When a (001)-oriented surface of Mg2PdF8 [C2/m] (terminated by 2 F over MgF2) is calculated with r2SCAN meta-GGA, the theoretical surface band gap is 1.89 eV. We ran r2SCAN meta-GGA on a (10-11)-oriented surface of Ca3Rh4Al12 [P63/mmc] (terminated by 4 Al over 2 Al) and found that its electron work function is 4.03 eV. When Va_O in Ba6SrZr(BO3)6 [R-3] (18f (0.01, 0.26, 0.2)) is calculated with HSE06 hybrid DFT, the E(2+/0) - E_VBM is 3.81 eV, the E_CBM - E(2+/0) is 2.07 eV, the E(0/−) - E_VBM is 5.36 eV and the E_CBM - E(0/−) is 0.51 eV. When a (20-1)-oriented surface of Cu2InGaTe2Se2 [C2] (terminated by CuInSe2 over Te, from the bulk band edges) is calculated with r2SCAN+rVV10, the conduction band minimum below the vacuum level is 4.52 eV.